First-principles data

[PBEsol+D3] MgZnO2 (Pna21, No. 33), (100) slab, 8.5 Å thick film: electron affinity = 3.38 eV
[HSE06] K2PdO2 (Cmc21, No. 36), Li_i (q = 0), supercell of 30 atoms: computed ε(lowest unoccupied) − ε(highest occupied) = 1.654 eV, net magnetic moment of the simulation cell (spin only) = 1 Bohr magnetons, largest local spin magnetic moment μ_spin = 0.716 Bohr magnetons
[MACE-MPA-0 (machine-learned potential)] FePtCu (Imm2, No. 44) (remark: without LO-TO splitting): top zone-centre optical mode = 206 cm-1
[r2SCAN] AuGa (P63/mmc, No. 194), (11-20) slab, 3.8 Å thick film: avg. NN distance rNN = 2.707 angstrom, film thickness t from the outermost nuclear positions = 3.126 angstrom, shortest interatomic distance d_min = 2.707 angstrom
[LDA] NaGeBiTe3 (P3m1, No. 156), Bi_i (q = 0), supercell of 24 atoms (remark: doubtful: the moment doesn't fit the electron count, so bands are partly filled on this k-mesh): computed largest spacing between adjacent energy levels near the Fermi level = 0.259 eV, computed ε(lowest unoccupied) − ε(highest occupied) = 0.000 eV
[LDA] SrCaO2 (P4/mmm, No. 123), (110) slab, 12.4 Å thick film: electron affinity = 0.37 eV
[r2SCAN] LaRhGa6 (P4/mmm, No. 123), V_Rh (q = 0), supercell of 32 atoms: DOS within ~0.4 eV of EF = 0.319 states/eV per atom
[SevenNet-0+D3(BJ) (machine-learned potential)] Li2MnTeO6 (C2, No. 5) (remark: without LO-TO splitting): top zone-centre optical mode = 644 cm-1
[r2SCAN] Ca4Pt3Ag (R-3m, No. 166), (10-10) slab, 4.3 Å thick film: avg. NN distance rNN = 2.821 angstrom, film thickness t from the outermost nuclear positions = 3.708 angstrom, shortest interatomic distance d_min = 2.715 angstrom
[PBEsol+DMFT] TiCo2As2 (P-3m1, No. 164): largest long-lived d-shell local moment in the paramagnetic state = 0.187 Bohr magnetons, instantaneous d-shell moment (maximum over sites) = 1.619 Bohr magnetons, m*/m_band = 1.342
[r²SCAN+D3(BJ)-ATM] Zr2TiS6 (P-3m1, No. 164), N_S (site 2 of 3), 1/24 substitution (remark: doubtful): substitutional energy = 1.90 eV
[PBEsol] HfNi6Sb (P4/mmm, No. 123): volume = 12.4 Å3/atom
[r²SCAN+D3(BJ)] Ta2WMo2S10, neutral S vacancy (next to 3 Mo) in a sheet, 30-atom cell, from the pure elements: formation energy E_f = 3.13 eV
[HSE06] Cu3Si2 (R-3m, No. 166), (10-11) slab, 9.3 Å thick film (remark: doubtful: it includes the strain energy of another functional's geometry): E_surf = 1.10 J/m²
[r2SCAN] Sc3C (R-3m, No. 166), (11-20) slab, 4.9 Å thick film: E_surf = 1.60 J/m²
[TM] YS2 (P21/c), (001) surface, 15.4 Å film: electron affinity = 3.91 eV
[r²SCAN+rVV10] TlCdCrCl6 (P312, No. 149), Cd_Cl (q = 0), 27-atom cell, chemical potentials of the pure elements (remark: doubtful: it includes the strain energy of another functional's geometry): formation energy E_f = 3.05 eV
[r2SCAN] Mg6GaO8 (Fm-3m, No. 225), Mg_i (q = 0), supercell of 30 atoms: maximum atomic displacement in the host lattice = 0.155 angstrom
[HSE06] Ti2NbC2N (I4mm, No. 107), C_i (q = 0), supercell of 30 atoms: DOS within ~0.4 eV of EF = 0.268 states/eV per atom
[TM] Pt2Cu3Zn3 (Pmmm, No. 47): DOS within ~0.4 eV of EF = 0.296 states/eV per atom
[optB86b-vdW] IrSn2 (Fm-3m, No. 225), Pt_Ir, 1/8 substitution (remark: doubtful: it includes the strain energy of another functional's geometry): substitutional energy = -0.68 eV
[PET-OMat-S (machine-learned potential)] Ti2Ru3Ni2Al3 (P4mm, No. 99), (110) slab, 4.3 Å thick film: E_surf = 2.03 J/m²
[HSE06] Sr2Au3Bi (Fmmm, No. 69), V_Au (q = 0) (site 1 of 2), supercell of 36 atoms: DOS within ~0.4 eV of EF = 0.235 states/eV per atom
[r2SCAN] La2AgNi3As4 (P-4m2, No. 115): a-axis lattice constant = 4.322 angstrom, cell parameter along the c axis = 9.675 angstrom, density = 7.916 g cm⁻³, avg. NN distance rNN = 2.591 angstrom, mean bond length at the Ag site for 4-fold coordination = 2.580 angstrom